[r2SCAN meta-GGA] nickel molybdenum phosphide NiMoP2 (P63/mmc), (10-10) facet, thickness t = 11.6 Å: N(E) within ~0.2 eV of E_F = 0.416 states/eV per atom
[vdW-DF] rock-salt ZrN (Fm-3m), (001) surface, 13.8 Å film: N(E) within ~0.2 eV of E_F = 0.291 states/eV per atom